With r²SCAN on r²SCAN+rVV10 geometries, we obtain for an S atom (bonded to H and C, and to Si of the surface) of intact adsorbed BuSH on dried amorphous SiO₂ surface with strained, exposed Si and a free OH density of 1.4 nm⁻² (coverage 0.69 × 10¹⁴ cm⁻²) (remark: one small patch, and a learned potential made the glass; the surface is metastable, as it has a lower form) a Bader charge of S (ground state) of -0.12 e, a Bader charge of S (with the core hole, counting its charge) of -0.11 e and an adsorbate's gain of Bader electrons with the core hole (which overstates the charge transfer) of 0.18.
Calculations on an S atom (bonded to H and C, and to 2 Mo of the surface) of intact adsorbed HexSH on Mo(110) surface with a 1/2 ML (2×1) oxygen overlayer in threefold sites (coverage 0.89 × 10¹⁴ cm⁻²) with r²SCAN on r²SCAN+rVV10 geometries (remark: at best metastable, as a reacted form is lower) yield a Bader charge of S (ground state) of -0.11 e, a Bader charge of S (with the core hole, counting its charge) of -0.27 e and an adsorbate's gain of Bader electrons with the core hole (which overstates the charge transfer) of 0.73.
With r2SCAN, we obtain for F substituting for S complexed with interstitial H (F(S)–Hᵢ) in molybdenite (MoS₂) (space group P6₃/mmc) (2H polytype, at the measured lattice, charge 0, atom: S with 3 Mo at 2.39 to 2.41 Å, 3.7 Å from the defect) a Bader charge of S (ground state) of -0.64 e and a change in the Bader charge of S (from the perfect crystal) of -0.01 e.